Computed values

Calculations on a Zn atom (neighbours O at 1.89, 1.93 and 1.99 Å; nearest metal Ga at 2.91 Å; 2.24 Å from the defect) at an O vacancy (charge +1; the missing O was bonded to 2 In, 1 Ga and 1 Zn; nearest metals In at 2.0 Å, Zn at 2.2 Å, Ga at 2.3 Å, In at 2.8 Å and Zn at 3.2 Å) in amorphous InGaZnO4 with r2SCAN (remark: a learned potential made the glass; it may ionize in a larger cell; this form is never the stable one in HSE06) yield a spin-up minus spin-down s-electron count in the atomic PAW sphere of 0.014 electrons, an α minus β p-electron population in the atom's PAW sphere of 0.019 electrons and a d-orbital spin population in the atom's PAW sphere of 0.011 electrons.